Simulation summary

orthorhombic ZrHf5C3N3 [Amm2, #38], neutral vacant C site (next to 6 Hf), 24 atoms per supercell, pure elements as reference
functional: PBEsol
formation enthalpy: 1.72 eV

Ca5Pb3 [P63/mcm], (10-11) surface, 13.0 Å film
functional: vdW-DF3-opt2
work function Φ: 3.06 eV

tetragonal Ga3CuIr4La2 [P-4m2, #115], neutral Ga on the Ir site (site 1 of 3), 30-atom simulation cell
functional: N12
average DOS within approximately ±0.4 eV of the Fermi level: 0.500 states/eV per atom

monoclinic lanthanum sesquiselenide(100) surface [P2_1/m, #11], slab thickness = 8.2 Å
functional: HISS
calculated min. direct gap: 2.517 eV
measured: bulk La2Se3 (I-43d): band gap 2.3 eV